HgPbSe₂ [Cm] (at 4 GPa) was studied in PBEsol, where its lowest optical phonon at the zone centre (negative if imaginary) equals 20.86 cm⁻¹.
Within PET-OMat-S (machine-learned potential), VTiSiC3 [P3m1] (at 6 GPa) is found to have a lowest optical phonon at the zone centre (negative if imaginary) of 93.56 cm⁻¹.
thiogallate-type Al₂CdSe₄ was studied in r2SCAN, where its lowest optical phonon at the zone centre (negative if imaginary) equals 66.77 cm⁻¹, its mean electronic relative permittivity equals 5.529, its long-wavelength refractive index (mean over directions) equals 2.351 and its birefringence (extraordinary less ordinary index) equals -0.022.
Mn₄NbPb [F4̄3m] was studied in r2SCAN, where its lowest optical phonon at the zone centre (negative if imaginary) equals -57.25 cm⁻¹.
HfOTe [P4/nmm] was studied in PBEsol, where its lowest optical phonon at the zone centre (negative if imaginary) equals 71.62 cm⁻¹, its mean lattice thermal conductivity at 300 K equals 8.676 W/(m K), its lattice thermal conductivity across the c axis at 300 K equals 12.49 W/(m K), its lattice thermal conductivity along the c axis at 300 K equals 1.052 W/(m K) and its mean lattice thermal conductivity at 300 K with a single isotope of each element equals 8.817 W/(m K).
Within HSE06, Cu₃O [P3̄1m] (at 3 GPa) is found to have a lowest optical phonon at the zone centre (negative if imaginary) of 105.5 cm⁻¹.
CaGa₂Li₂Sc [P3̄m1] ((0001) in-plane biaxial strain of +4.5%) was studied in PBEsol, where its lowest optical phonon at the zone centre (negative if imaginary) equals 70.91 cm⁻¹.
GeMn₂Pt [P4/mmm] (uniaxial strain ε = -1.2% along [100]) was studied in r2SCAN, where its lowest optical phonon at the zone centre (negative if imaginary) equals 100.8 cm⁻¹.
ordered In₀.₈Ga₀.₂P₀.₈As₀.₂ [I4̄m2] was studied in HSE06, where its lowest optical phonon at the zone centre (negative if imaginary) equals 51.08 cm⁻¹.
Ge₂IrSr [R3̄m] ((0001) in-plane biaxial strain of +2.25%) was studied in HSE06, where its lowest optical phonon at the zone centre (negative if imaginary) equals 43.27 cm⁻¹.
Within r2SCAN, AlCuSe₄Si [I4̄] is found to have a lowest optical phonon at the zone centre (negative if imaginary) of 73.72 cm⁻¹, a mean lattice thermal conductivity at 300 K of 6.104 W/(m K), a lattice thermal conductivity across the c axis at 300 K of 5.441 W/(m K), a lattice thermal conductivity along the c axis at 300 K of 7.431 W/(m K) and a mean lattice thermal conductivity at 300 K with a single isotope of each element of 6.205 W/(m K).
Within PBEsol, BeAg2Br4 [I-42m] is found to have a lowest optical phonon at the zone centre (negative if imaginary) of 23.54 cm⁻¹, a mean electronic relative permittivity of 3.908, a long-wavelength refractive index (mean over directions) of 1.977 and a birefringence (extraordinary less ordinary index) of -0.004.
Within PET-OMat-S (machine-learned potential), AlAsGaN [P222₁] is found to have a lowest optical phonon at the zone centre (negative if imaginary) of 96.64 cm⁻¹.
SnGeAs2 [I-42d] (on the lattice of ZnGeAs2) was studied in PET-OMAD-S (machine-learned potential), where its lowest optical phonon at the zone centre (negative if imaginary) equals -116.4 cm⁻¹.
Within PET-OMAD-S (machine-learned potential), Hf2WGa3 [R-3m] (on the lattice of Hf2WAl3) is found to have a lowest optical phonon at the zone centre (negative if imaginary) of 64.29 cm⁻¹.
Within PET-MAD-S 1.6 (machine-learned potential), C₂GeMgMo₄ [P6̄m2] is found to have a lowest optical phonon at the zone centre (negative if imaginary) of 69.78 cm⁻¹.